B2GP-PLYP-D3(BJ)//ωB97X-D3(BJ) run on gaseous CoCp(C2Me2), name: (2-butyne)(cyclopentadienyl)cobalt (remark: not checked against measurements; spin-contaminated) finished: anion vertical detachment energy = 1.39 eV
r2SCAN-D4//ωB97X-D3(BJ) run on gaseous Co(CO)(NO)(thf), name: carbonyl(nitrosyl)(tetrahydrofuran)cobalt (remark: not checked against measurements; not a one-electron transition, so may not be a spectrum's first strong band) finished: anion vertical detachment energy (the anion is in loosely held pieces) = 2.28 eV
CCSD(T)//ωB97X-D3(BJ) run on gaseous RhCp(NH3), name: ammine(cyclopentadienyl)rhodium (remark: not checked against measurements; spin-contaminated; the ion is at best metastable) finished: anion vertical detachment energy (the anion is rearranged) = 0.65 eV
r2SCAN-D4//ωB97X-D3(BJ) run on gaseous RhCp(CO)(thf), name: carbonyl(cyclopentadienyl)(tetrahydrofuran)rhodium (remark: not checked against measurements; lacks the spin-orbit correction) finished: anion vertical detachment energy (the anion is in loosely held pieces) = 2.05 eV
PBE0-D3(BJ)//ωB97X-D3(BJ) run on gaseous MnCp(CO)(NH3), name: ammine(carbonyl)(cyclopentadienyl)manganese (remark: not checked against measurements) finished: anion vertical detachment energy (the anion is in loosely held pieces) = 1.14 eV
r2SCAN-D4//ωB97X-D3(BJ) run on gaseous Ru(CO)(tBu-dad), name: carbonyl(1,4-di-tert-butyl-1,4-diazabutadiene)ruthenium (remark: not checked against measurements) finished: anion vertical detachment energy = 1.45 eV